Calculated properties

- regular Ga-O bond near the interface of HfO2-covered GaN(0001), 0.0 Å into the GaN from interface 1, the Ga face, (0001), of GaN against HfO2, total charge 0, reaction: among the atoms of Ga-O + H2, a step that breaks O-Hf, O-Hf, Hf-O, Hf-O, Hf-H, Hf-O, O-Hf and H-H and forms O-H, O-Hf, Hf-O, O-Hf, Hf-O, Hf-O, Hf-H and Hf-O: hybrid DFT (HSE06) (remark: one path at one site in one model; a more direct path may be much lower; may include a change elsewhere in the stack; the top is that of the reactants' approach, before the bond breaks; not checked against measurements) energy of the transition state relative to the neutral site alone and H2 in the gas 1.14 eV
- V_O near the a-La2O3/a-SiO2 interface, 1.8 Å into the amorphous La2O3 from interface 1, total charge 0, reaction: the O vacancy + H2 → 2 H on its cations: DFT (r2SCAN) (remark: one path at one site in one model; the top is that of the reactants' approach, before the bond breaks; a lower spin state wasn't relaxed; not checked against measurements) energy of the transition state relative to the neutral site alone and H2 in the gas 0.24 eV
- normal Si–O bond close to the interface of HfO2/SiO2 on Si(110), 1.0 Å into the amorphous SiO2 from interface 1, the upper (110) face of Si against SiO2, total charge 0, reaction: among the atoms of Si-O + H2, a step that breaks H-H and forms O-H and Si-H: RPBE (remark: one path at one site in one model; a more direct path may be much lower; may include a change elsewhere in the stack; not checked against measurements) energy of the transition state relative to the neutral site alone and H2 in the gas 2.31 eV